- MgAu on GaAs(110): DFT (r2SCAN) interface energy per unit area 0.73 J/m2
- In(101) (I4/mmm) deposited on Mg₄Nb₂O₉(0001) (P3̄c1): r2SCAN+rVV10 (remark: this method failed a lab check: work of separation) work of separation 0.61 J/m2
- GaN/Al₀.₅Ga₀.₅N heterojunction, coherently strained to (101̄0)-oriented GaN: HSE06 + SOC conduction band discontinuity ΔEc (positive if higher in Al₀.₅Ga₀.₅N) 0.488 eV, computed band gap Eg of GaN 3.222 eV, computed band gap Eg of Al₀.₅Ga₀.₅N 3.979 eV
- Ba₂BiSbO₆(011̄2) (R3̄) deposited on PbF₄(001) (I4/mmm): r2SCAN+rVV10 d_min (film–substrate) 2.10 Å
- PdSn₃ on AlGaSb₂(001): DFT (r2SCAN) interface energy per unit area 0.34 J/m2
- Be on SiGe(100): r2SCAN with HSE06 band edges n-type Schottky barrier 0.77 eV, p-type Schottky barrier 0.26 eV
- amorphous Ti₀.₆Zn₀.₄O₁.₆/SiGe interface: dielectric-dependent PBE0 (remark: a learned potential made the glass; this method failed its lab check) computed electronic band gap of the insulating layer 4.931 eV
- LaNi₂(111) (Fd3̄m) deposited on TiS₂(0001) (P3̄m1): r2SCAN+rVV10 d_min (film–substrate) 2.71 Å, dipole-induced potential shift at the interface -3.17 eV
- CrP₂ on 4H-SiC(0001): DFT (r2SCAN) interface energy per unit area 1.82 J/m2
- Ba₃V₂O₈(0001) (R3̄m) deposited on CaPdF₆(011̄2) (R3̄): r2SCAN+rVV10 work of separation 0.39 J/m2, d_min (film–substrate) 2.52 Å, dipole-induced potential shift at the interface -2.12 eV
- S_Si at the SiO₂/Si(001) interface, interface model with a dimer, impurity sheet density 1.69×10¹⁴ cm⁻²: DFT (r2SCAN) (remark: another sort of site lies lower; energies inside the oxide are probably several eV too high; a lone dopant may differ; an idealized interface; this method failed its lab check) E_rel (O site, SiO₂ interior, main interface site = 0) -1.18 eV, E_rel (Si site, SiO₂ interior, main interface site = 0) 8.34 eV
- largely disordered Ca gate electrode on amorphous HfO₂, with 2 O/nm² at the interface: DFT (r2SCAN) (remark: a learned potential made the glass; this method failed its lab check) eWF 3.243 eV